Formula & Space group & Case & Theory & Result \\
\hline
rhombohedral CuF$_3$ & R$\bar{3}$c & - & r2SCAN+U+rVV10 & computed band gap E$_g$ 2.22 eV \\
orthorhombic MoNi$_3$Ti$_4$ & Cmcm & (111) surface plane & PBEsol & surface energy per unit area 2.31 J/m2 \\